Calculated properties

According to r2SCAN+rVV10, orthorhombic LiGe3Te4 [Amm2] has an elongation of the equilibrium shape of 1.21, a flatness of the equilibrium shape of 1.012, a share of the equilibrium shape on its main form of face of 24 %, a mean surface energy of the equilibrium shape of 0.38 J/m², a formation energy of a 5 nm particle of -0.146 eV per atom and a sphericity of the equilibrium shape of 0.92.
At the r²SCAN level, tetragonal BaNb4O6 [P4/mmm] shows an elongation of the equilibrium shape of 1, a flatness of the equilibrium shape of 1.25, a share of the equilibrium shape on its main form of face of 42 %, a mean surface energy of the equilibrium shape of 1.39 J/m², a formation energy of a 5 nm particle of -2.508 eV per atom and a sphericity of the equilibrium shape of 0.86.
According to r²SCAN, hexagonal Y6CoBi2 [P-62m] has an elongation of the equilibrium shape of 1.18, a flatness of the equilibrium shape of 1, a share of the equilibrium shape on its main form of face of 36 %, a mean surface energy of the equilibrium shape of 0.93 J/m², a formation energy of a 5 nm particle of -0.341 eV per atom and a sphericity of the equilibrium shape of 0.96.
According to r²SCAN, monoclinic ScZr5N6 [C2/m] has an elongation of the equilibrium shape of 1, a flatness of the equilibrium shape of 1.001, a mean surface energy of the equilibrium shape of 1.58 J/m², a formation energy of a 5 nm particle of -1.826 eV per atom and a sphericity of the equilibrium shape of 0.81.
According to r2SCAN+rVV10, orthorhombic RbSn3As3 [Pnma] has an elongation of the equilibrium shape of 1.11, a flatness of the equilibrium shape of 1.66, a share of the equilibrium shape on its main form of face of 29 %, a mean surface energy of the equilibrium shape of 0.51 J/m², a formation energy of a 5 nm particle of -0.201 eV per atom and a sphericity of the equilibrium shape of 0.89.
At the r²SCAN level, monoclinic Fe5Co4Ge [C2/m] shows an elongation of the equilibrium shape of 1.02, a flatness of the equilibrium shape of 1.05, a mean surface energy of the equilibrium shape of 2.45 J/m², a formation energy of a 5 nm particle of 0.046 eV per atom and a sphericity of the equilibrium shape of 0.96.
According to r2SCAN+rVV10, tetragonal KCuTe2 [P4/nmm] has an elongation of the equilibrium shape of 1, a flatness of the equilibrium shape of 1, a share of the equilibrium shape on its main form of face of 25 %, a mean surface energy of the equilibrium shape of 0.375 J/m², a formation energy of a 5 nm particle of -0.481 eV per atom and a sphericity of the equilibrium shape of 0.96.
At the r2SCAN+rVV10 level, BaYAgSe3 [Cmcm] shows an elongation of the equilibrium shape of 1, a flatness of the equilibrium shape of 1.122, a share of the equilibrium shape on its main form of face of 46 %, a mean surface energy of the equilibrium shape of 0.62 J/m², a formation energy of a 5 nm particle of -1.679 eV per atom and a sphericity of the equilibrium shape of 0.90.
According to r²SCAN, hexagonal YZnSn [P63/mmc] has an elongation of the equilibrium shape of 1, a flatness of the equilibrium shape of 1.12, a mean surface energy of the equilibrium shape of 1.09 J/m², a formation energy of a 5 nm particle of -0.482 eV per atom and a sphericity of the equilibrium shape of 0.93.
According to r²SCAN, orthorhombic vanadium monoboride (VB) [Pnma] has an elongation of the equilibrium shape of 1.04, a flatness of the equilibrium shape of 1.02, a share of the equilibrium shape on its main form of face of 26 %, a mean surface energy of the equilibrium shape of 3.768 J/m², a formation energy of a 5 nm particle of -0.641 eV per atom and a sphericity of the equilibrium shape of 0.95.
At the r2SCAN+rVV10 level, Lu4SiS3 [I4/mmm] shows an elongation of the equilibrium shape of 1.06, a flatness of the equilibrium shape of 1, a mean surface energy of the equilibrium shape of 0.98 J/m², a formation energy of a 5 nm particle of -1.708 eV per atom, a sphericity of the equilibrium shape of 0.81 and a share of the equilibrium shape on {001} of 31.2 %.
At the r²SCAN level, tetragonal BaLa2O2 [I4/mmm] shows an elongation of the equilibrium shape of 1, a flatness of the equilibrium shape of 1.34, a mean surface energy of the equilibrium shape of 0.455 J/m², a formation energy of a 5 nm particle of -2.298 eV per atom and a sphericity of the equilibrium shape of 0.90.
At the r²SCAN level, Ti5NbMn4 [P4/mmm] shows an elongation of the equilibrium shape of 1.03 and a flatness of the equilibrium shape of 1.
At the r2SCAN+rVV10 level, cubic ScZr3 [Pm-3m] shows an elongation of the equilibrium shape of 1, a flatness of the equilibrium shape of 1, a mean surface energy of the equilibrium shape of 1.716 J/m², a formation energy of a 5 nm particle of 0.371 eV per atom and a sphericity of the equilibrium shape of 0.97.
According to r2SCAN+rVV10, tetragonal CaEu2Ga [P4/mmm] has an elongation of the equilibrium shape of 1, a flatness of the equilibrium shape of 1.25, a share of the equilibrium shape on its main form of face of 23 %, a mean surface energy of the equilibrium shape of 0.734 J/m², a formation energy of a 5 nm particle of -0.107 eV per atom and a sphericity of the equilibrium shape of 0.94.
At the r²SCAN level, NaSc3S4 [P63/mmc] shows an elongation of the equilibrium shape of 1, a flatness of the equilibrium shape of 1.253, a mean surface energy of the equilibrium shape of 0.81 J/m², a formation energy of a 5 nm particle of -1.929 eV per atom and a sphericity of the equilibrium shape of 0.92.